First-principles data

Ag at the Σ19 (116)[1-10] symmetric tilt grain boundary in bcc Mo (one solute atom per 0.61 nm²) was studied in r²SCAN (remark: this method missed its lab check), where its E_seg at the most favorable segregation site, relative to a substitutional site in bulk Mo (negative if bound) equals -1.33 eV.